Simulation summary

Formula, Space group, Case, Method, Remark, Result, expt.
K2NaAg3C6N6, P-31m, "neutral Na_Ag center, supercell size: 36 atoms", DD-RSH-CAM, -, calculated maximum bandgap in the neighbourhood of the Fermi energy 6.013 eV; calculated energy of the lowest unoccupied state relative to the highest occupied state 6.013 eV, -
platinous sulfide, P42/m, "Ir_Pt center (site 1 of 3), 1-in-16 replacement", vdW-DF2, "doubtful: the moment doesn't fit the electron count, so bands are partly filled on this k-mesh", calculated maximum bandgap in the neighbourhood of the Fermi energy 0.207 eV; calculated energy of the lowest unoccupied state relative to the highest occupied state 0.000 eV, "PtS (tetragonal, B17, P42/mmc): band gap = 0.64 eV (polycrystal, thermal gap, p-type)"
zinc orthosilicate-V, Imma, "Nb_Si center, 1-in-4 replacement", HSE06, -, calculated maximum bandgap in the neighbourhood of the Fermi energy 2.939 eV; calculated energy of the lowest unoccupied state relative to the highest occupied state 0.773 eV; cell spin magnetic moment 1 μB; maximum site-projected spin moment 0.728 μB, "undoped Zn2SiO4 (willemite, R-3): band gap = 5.4 eV"
CoB2SnO6, R-3, "P_O center, 1-in-18 replacement", mBEEF, -, calculated maximum bandgap in the neighbourhood of the Fermi energy 0.509 eV; calculated energy of the lowest unoccupied state relative to the highest occupied state 0.509 eV, -
Li4OsH6, R-3c, -, AM05, -, calculated maximum bandgap in the neighbourhood of the Fermi energy 2.675 eV; calculated energy of the lowest unoccupied state relative to the highest occupied state 2.675 eV, -
tetragonal potassium metaniobate, -, -, HSE06, -, calculated maximum bandgap in the neighbourhood of the Fermi energy 2.907 eV; calculated energy of the lowest unoccupied state relative to the highest occupied state 2.907 eV, -
Tl2Sn2S3, C2/c, "In_Sn center, 1-in-8 replacement", HSE06, -, calculated maximum bandgap in the neighbourhood of the Fermi energy 0.821 eV; calculated energy of the lowest unoccupied state relative to the highest occupied state 0.821 eV; cell spin magnetic moment 1 μB; maximum site-projected spin moment 0.267 μB, -
spinel nickel orthogermanate, -, "Rh_Ge center, 1-in-4 replacement", HSE06, doubtful, calculated maximum bandgap in the neighbourhood of the Fermi energy 1.396 eV, -
Rb2CoSe2, Ibam, "Fe_Co center, 1-in-6 replacement", r2SCAN, not the ground state; doubtful, calculated maximum bandgap in the neighbourhood of the Fermi energy 0.533 eV, -
tetragonal zircon bismuth vanadium tetraoxide, -, "W_V center, 12.5% W substitution", HSE06, doubtful, calculated maximum bandgap in the neighbourhood of the Fermi energy 2.102 eV, -
SnGeO4, C2/m, -, vdW-DF2, -, calculated maximum bandgap in the neighbourhood of the Fermi energy 2.134 eV; calculated energy of the lowest unoccupied state relative to the highest occupied state 2.134 eV, -
Li4Ca3Si2N6, C2/m, "P_N center (4-fold site), 1-in-12 replacement", HSE06, -, calculated maximum bandgap in the neighbourhood of the Fermi energy 3.210 eV; calculated energy of the lowest unoccupied state relative to the highest occupied state 3.210 eV, -